DFT results

Compound  Space group  Case  Method  Remark  Result
Co13Ga3  Amm2  Si substituting for Ga (next to 11 Co and 1 Ga), 1 in 6  DFT-PBEsol  -  lattice parameter a 7.193 Å; unit cell dimension b 6.659 Å; c-axis length 7.200 Å; mean dopant–neighbour distance over the 12 closest atoms 2.474 Å; ΔV/V (per-atom volumes) -0.824 %
Hf2RuZn (110)  P4/mmm, no. 123  9.1 Å film  r2SCAN+SOC  -  electron work function 4.31 eV
kyanite (Al2SiO5)  -  Al-site W (WAl) (site 1 of 4), 1 in 8  vdW-DF2  doubtful: it includes the strain energy of another functional's geometry  ΔE_sub 6.90 eV
SrNi2Zn3  P6/mmm  -  mBEEF  -  density of states within about 0.4 eV of the Fermi energy 0.473 states/eV per atom
Sc5Se4  I4/m, no. 87  neutral vacancy on the Sc sublattice (VSc) (5-fold site), 27-atom cell, Sc-rich  DFT-HSE06  doubtful: it includes the strain energy of another functional's geometry  defect formation enthalpy ΔHf 0.51 eV
Mg2HgZnSe4  I-42m, no. 121  -  DFT-PBEsol  without LO-TO splitting  highest-frequency Γ mode without LO–TO splitting 286 cm-1
TaRu5Si4  P4/mmm, no. 123  -  PET-OMAD-S (machine-learned potential)  -  E_f -0.67 eV atom⁻¹
Ga3Bi  P4mm, no. 99  Bi-site Sb (SbBi), 1 in 8  SG4  doubtful: it includes the strain energy of another functional's geometry  ΔE_sub 0.00 eV
Hf3Rh2CuGaAl2 (010)  Amm2, no. 38  18.5 Å film  DFT-r2SCAN  doubtful  density of states within about 0.2 eV of the Fermi energy 0.418 states/eV per atom
BaPt4Al4  -  film, in (101) orientation,, about 8 Å thick (on the ordered crystal's own axes)  DFT (LDA)  -  calculated bandgap energy 0.00 eV
CrPd6Zn  Pmmm, no. 47  Pd-site Au (AuPd) (next to 2 Cr, 8 Pd and 2 Zn), 1 in 24  DFT-r2SCAN  -  ΔE_sub -0.01 eV
ScBi3O6  P21/c  -  OFR2  doubtful: it includes the strain energy of another functional's geometry  E_f -1.81 eV atom⁻¹